Crystal	Space group	Case	Method	Remark	Electron effective mass [m_e]
SrTa2O6 (strontium metatantalate)	P4/mmm	biaxial ε∥ = +1%, (001) plane	GGA-PBEsol	doubtful	0.40